## La6LuSc in Pmm2, m/n superlattice, m = 3, n = 3
PBEsol results
average volume per atom: 32.2 A^3/atom

## Pb3CdS4 in R-3m
PBE results
electron effective mass m*: 0.17 m_0